Computed values

According to rev-vdW-DF2, an ordered monolayer of the alkyne C12H5F17 (R-C≡CH → RCC* + ½ H2, R = 1H,1H,2H,2H-perfluorodecyl) on (111) face of bare iridium (coverage 3.14 molecules nm⁻², 2 per surface cell) (remark: this kind of calculation missed its lab check; such tilts were far too large) has a mean tilt of the tails from the surface normal of 39 degrees.
According to PBEsol on HSE06 geometries, an Os-on-Si substitution (Os(Si)) in α-quartz silicon dioxide (charge +2, spin 1, about C2 symmetry, nucleus: Si with 4 O at 1.58 to 1.74 Å, 3.25 Å from the atom with the most spin, mean of 2 alike) (remark: the ground state is unsure) has a net spin on the atom (in its Voronoi cell) of 0.009 electrons.
According to r²SCAN, a Ga atom (bonded to 4 O; 3.07 Å from the defect) at an O vacancy (charge 0; the missing O was bonded to 3 Ga; nearest metals Ga at 1.7 Å, Ga at 1.7 Å, Ga at 2.1 Å, Ga at 3.1 Å and Ga at 3.2 Å) in a-Ga2O3 (remark: such values missed their lab check; a learned potential made the glass; the sign means little, as η is near 1) has a quadrupole coupling C_Q of ⁷¹Ga of 20.9 MHz and a field-gradient asymmetry η of 0.96.
At the rev-vdW-DF2//r2SCAN+rVV10 level, HfCp(NMe2)3 adsorbed on hydroxylated bixbyite In2O3(111), with 3.4 bridging OH per nm² (not dissociated, surface concentration 0.56E14 cm-2) (remark: not checked against measurements; a bond of the surface opens) shows an adsorption energy (negative if bound) of -1.07 eV.
At the ωB97M-V//ωB97X-D3(BJ) level, the gas-phase dissociation Hf(OMe)3(OSiMe3)⁺ → Hf(OMe)2(OSiMe3)⁺ (rearranged) + OCH3 (remark: not checked against measurements) shows a dissociation energy at 0 K of 1.87 eV.
According to HISS, the Lu-In pair (Lu(Hf)–In(Hf)) in monoclinic hafnium dioxide (μ_tot(q = -1) = 1 μB, μ_tot(q = -2) = 0 μB, q = -1 in a metastable atomic configuration) (remark: one charge is never the lowest (negative U); the pair isn't bound at some charges; such values missed their lab check) has an effective phonon energy (charge -1, along the -1/-2 configuration coordinate) of 26 meV, a relaxation energy (charge -2, from the geometry of charge -1) of 1.48 eV, a Huang Rhys factor (charge -2, from the geometry of charge -1) of 46, an effective phonon energy (charge -2, along the -1/-2 configuration coordinate) of 28 meV and an emission width at 0 K (electron capture at charge -1) of 0.55 eV.
At the ωB97M-V/SMD//B3LYP-D4 level, aqueous SiH(OH)-SiH2 in the ring SiH(OH)(SiH2)5 (before the bond indicated by the dash is attacked) shows a Si-Si Wiberg bond order (bond to the leaving group) of 0.97, an intrinsic atomic orbital charge on the central Si of 0.71 e, an intrinsic atomic orbital charge on the leaving Si of 0.19 e, a HOMO energy of -9.271 eV and a LUMO energy (may be a diffuse state) of 0.668 eV.
According to RPBE//rev-vdW-DF2, CH3CH(CH3)NC(CH3)N adsorbed on (110)-oriented, Al/Ni-terminated NiAl after predeposition of 12.8 Al atoms per nm² (simulation cell of 0.94 nm² in the surface plane) (remark: the same calculation in rev-vdW-DF2 missed its lab check on clean surfaces; the surface itself rearranges) has a formation energy (against CH4(g), NH3(g) and H2(g)) of 4.61 eV and a change in adsorption energy from the clean surface (positive if weaker) of -1.17 eV.
According to r²SCAN, Li on Mg's site next to Ti on Mg's site in MgO (Fm-3m) (in its lowest form at each charge) (remark: not checked against measurements) has a transition level above valence band (0/-1) of 4.68 eV, a pressure coefficient of the transition level's height above the valence band (0/-1) of 19 meV/GPa and a pressure coefficient of the transition level's depth below the conduction band (0/-1) of 42 meV/GPa.
At the transition-state theory with Eckart tunneling on PW6B95-D3(BJ)//ωB97X-D3(BJ) level, SiF4 + SiH2Cl2 → SiHCl2SiF3 + HF (silylation, gas phase) (remark: not checked against measurements) shows a log10 of the rate constant in cm³ molecule⁻¹ s⁻¹ (100 °C, high-pressure limit) of -55.0, a log10 of the rate constant in cm³ molecule⁻¹ s⁻¹ (200 °C, high-pressure limit) of -46.3, a log10 of the rate constant in cm³ molecule⁻¹ s⁻¹ (300 °C, high-pressure limit) of -40.6 and a log10 of the rate constant in cm³ molecule⁻¹ s⁻¹ (400 °C, high-pressure limit) of -36.5.
According to HSE06 on r2SCAN geometries, Ge-doped AlN (P63mc, 6.25% of Al sites substituted, 3.0×10²¹ cm⁻³) (neutral dopants in a periodic supercell, undoped r2SCAN lattice parameters, without SOC) (remark: not checked against measurements; its carriers are neither clearly free nor bound) has a shift of the valence band edge on doping (aligned at the host's cores) of -0.060 eV, a spectral weight kept by the valence band edge of 98 %, a share of the valence band edge on Ge of 1.0 % and a spin splitting of the valence band edge (minority minus majority) of 0.056 eV.
According to r²SCAN, Zn,O-codoped wurtzite Al0.67Sc0.33N with 8.33% of the cation sites occupied by Zn and 8.33% of the anion sites by O (fully relaxed, one Al28Sc16Zn4N44O4 SQS, uniform switching through the layered hexagonal (P6_3/mmc) structure) has a spontaneous polarization (half the charge switched along c) of 102.0 μC/cm².
According to r2SCAN on HSE06 geometries, the H-P pair (H(i)–P(Si)) in zircon (ZrSiO4) (charge -1, spin 1/2, about C1 symmetry, nucleus: O with 1 Si at 1.61 Å and 2 Zr at 2.19 to 2.20 Å, 2.2 Å from the atom with the most spin) (remark: this charge is never the stable one; the sign means little, as η is near 1) has a quadrupole coupling eQVzz/h of ¹⁷O of -2.63 MHz.
At the r2SCAN ΔSCF on r2SCAN+rVV10 geometries level, a surface Zr atom (bonded to 6 O, and to F of the adsorbate; 1.2 Å below the adsorbate-free surface's top heavy atom) beside reacted CF2 (split into CHFO (with OH from the slab, on Zr) and F (on Zr)) on hydroxylated monoclinic ZrO2(-111), with 4.5 bridging OH per nm² (coverage 0.75 per nm²) (remark: its lab check passed, but had no case like this; its calibration, in a metal, may not carry over; other products may be lower; less sure for a transition metal in a compound) shows a core-level Zr 3d5/2 binding energy (from the vacuum level of the adsorbate-free surface, calibrated to one measured line) of 186.38 eV.
According to HSE06//r2SCAN+rVV10, GaAs (110) surface, bare before adsorption, with 3.0 × 10¹⁴ Br atoms/cm² adsorbed (lateral cell area of 1.35 nm²) (remark: a rebuilt layer, which a real surface needn't reach; r2SCAN+rVV10 missed its lab check on level shifts) has a highest occupied level of the slab's upper half (relative to vacuum) of -6.15 eV and a lowest unoccupied level of the slab's upper half (relative to vacuum) of -4.35 eV.
According to harmonic transition-state theory on optB88-vdW//rev-vdW-DF2, the bond scission step MoN(PF3)3* → Mo(PF3)3* + N* on the Mo/N-terminated (001) facet of β-Mo2N (remark: the same calculation in rev-vdW-DF2 missed its lab check on barriers; the program warned about an electronic state) has a log10 of the forward rate constant in s⁻¹ (200 °C) of 11.6, a log10 of the forward rate constant in s⁻¹ (300 °C) of 11.9 and a log10 of the forward rate constant in s⁻¹ (400 °C) of 12.1.
According to r2SCAN-D4/SMD//B3LYP-D4, the Ge–H bond of Ge(SiH3)3–H, a SiGe cluster model, cleaved by water with NH3 assisting, in water (direct reaction in 1 M etchant without forming an adduct, 3 extra explicit solvent waters) (remark: this method missed its lab check; ωB97M-V's barriers for Ge and SiGe are far above those from measured etch rates) has a Gibbs energy barrier at 25 °C (largest rise from the reactants or any minimum reached first) of 126.3 kJ/mol and a log10 of the Eyring rate per bond in s⁻¹ (25 °C, 1 mol/L of etchant) of -9.3.
According to RPBE on r2SCAN+rVV10 geometries, a short-circuited SrNbO3(001)/wurtzite GaN(0001)/SrNbO3(001) capacitor with SrO-terminated electrodes (8 cation layers in the film, cubic perovskite-type SrNbO3 strained to the film's in-plane lattice, sharp-interface monodomain model) (remark: not checked against measurements; an electrode reconstructed; carriers spilled into the film in r2SCAN+rVV10, so barriers and fields reflect a pinned band edge, not the interface) has an out-of-plane electric field in the film (negative if it opposes the polarization) of -14.5 MV/cm.
According to r²SCAN, the 13 non-hydroxyl O atoms (those within 4 Å of the defect) at interstitial H (charge -1; as a hydroxyl; nearest metals Ga at 2.4 Å, Ga at 2.6 Å, Ga at 2.9 Å, Zn at 3.0 Å and Ga at 3.1 Å) in amorphous oxide of Ga and Zn in the atomic ratio 2:1 (remark: not checked against measurements; a learned potential made the glass; metals trap two of the electrons; without the cell's charged background, about 0.2 eV higher per unit of positive charge) has a mean initial-state O 1s binding-energy shift (relative to the same atoms without the defect) of -0.09 eV.
According to LAK with a full core hole on r2SCAN geometries, an O atom (neighbours Ga at 1.88 Å (which has 4 O), Ga at 2.03 Å (5 O), In at 2.12 Å (5 O); 2.09 Å from the defect) at an O vacancy (charge +2; the missing O was bonded to 1 In, 1 Ga and 2 Zn; nearest metals Ga at 1.9 Å, In at 2.1 Å, Zn at 2.5 Å, Zn at 2.5 Å and In at 3.7 Å) in InGaZnO4 (amorphous, quench rate = 3 K/ps) (1 eV line broadening, absolute energy scale set by the measured peak of ZnO) (remark: such values missed their lab check; a learned potential made the glass) has an onset of the O K-edge absorption (where the cross-section reaches 0.25 Mb) of 531.66 eV, a centroid of the O K-edge absorption (over 528 to 548 eV) of 538.71 eV, a peak energy of the O K-edge absorption (1st of 2 peaks) of 533.6 eV and a peak energy of the O K-edge absorption (2nd of 2 peaks) of 543.1 eV.
At the r²SCAN level, Na at the Σ5 (310)[001] symmetric tilt grain boundary in fcc Cu (one solute atom per 0.81 nm²) (remark: only its sign was checked against measurements) shows a Rice-Wang change in the work of separation per solute atom (negative if embrittling) (solute left where the cleavage finds it) of -0.92 eV and a change in the work of separation per area (solute left where the cleavage finds it) of -0.18 J/m².
At the r²SCAN level, the (100) surface of BaZrO3 (BZO) (Pm-3m) (cubic perovskite structure, 16.8 Å slab, relaxed in the 1×1 cell, cut between atomic planes 2.10 Å apart, with Zr and O outermost on one side and Ba and O on the other, on the side cut with Ba and O outermost, for the Zr atom 2.04 Å below the outermost atom) (remark: may depend on the slab's thickness) shows an outward displacement from the bulk site of 0.04 Å, a lateral displacement from the bulk site of 0.00 Å, a Bader charge of 2.61 e and a shortest Zr-O distance of 2.04 Å.
At the r²SCAN level, a Nb-on-Al substitution (Nb(Al)) in rhombohedral lanthanum aluminum oxide (R-3c) shows a distance from the Nb atom to its nearest neighbour, O (charge +2) of 1.95 Å, a displacement of the Nb atom from the lattice site (charge +2) of 0.00 Å, a distance from the Nb atom to its nearest neighbour, O (charge +1) of 2.00 Å, a displacement of the Nb atom from the lattice site (charge +1) of 0.00 Å, a distance from the Nb atom to its nearest neighbour, O (charge 0) of 2.02 Å and a displacement of the Nb atom from the lattice site (charge 0) of 0.00 Å.
According to CCSD(T)//PBE0-D3(BJ), the gas-phase reaction Ni(MeCp)2 + HF → Ni(MeCp)F + MeCpH (remark: not checked against measurements; the program warned about an electronic state) has a reaction enthalpy at 298 K of 82.4 kJ/mol.